First-principles data

O hopping along Si²⁺-O-Si⁴⁺ at a Si(001)/SiO2 interface, model B (across 32: Si-O-Si 168°) at +7.5% strain by PET-MAD (a learned potential) => net energy change on hopping 0.000 eV, hopping barrier 2.03 eV
interfacial nitrogen migration via the Si⁰-Si²⁺-O route in Si(111)/SiO2 (structural model A, entry 8, d_Si-Si = 2.41 Å, θ_Si-O-Si = 130°) by PET-MAD (a learned potential) => energy of formation relative to the atom in the silicon crystal -1.59 eV, net energy change on hopping 4.29 eV
antimony migrating along the Si(0)-Si(III)-O linkage at the +0.4% strained interface between (001) silicon and SiO2 (model B, entry 5, 2.34 Å Si-Si bond, 137° Si-O-Si angle) by PET-MAD (a learned potential) => energy of formation relative to the atom in the silicon crystal 1.72 eV, hopping barrier 1.18 eV
Σ3(111) Cu grain boundary doped with O at interstitial position 3, with one vacancy on the large-volume Cu site and one on the small-volume Cu site (3-fold cell) by PET-MAD (a learned potential) => segregation energy normalized by the number of defects -0.493 eV, γ_GB 0.886 J m-2, grain-boundary free volume 1.45 Å
substitutional B on Si site 10 (6 Ti and 1 Si neighbors) in the film of the amorphous Ti0.50Si0.50/Si contact (sample 17) by HSE06+SOC => segregation energy relative to the bulk -0.982 eV, electron barrier height shift 0.0199 eV
a (21-30) grain boundary in Ru with O in hole 1 and O in hole 2 by LDA (SIESTA, unrelaxed, basis: double-ζ polarised, transmission mesh ang: 130) => area-specific resistance 0.6568 fΩ m²
Cu Σ3(111) with substitutional S at one expanded GB site in a cell of 5 times the boundary area by PET-MAD (a learned potential) => segregation energy normalized by the number of defects -0.0290 eV, γ_GB 0.00470 J m-2, grain-boundary free volume 0.489 Å
silicon contacted by amorphous Ti0.50Si0.50 (wide sample 2) with As in place of Si at site 3 of plane 5 (4 neighboring Si atoms) by a tunnelling model on HSE06+SOC => log₁₀[ρ_c/(Ω cm²)] -9.46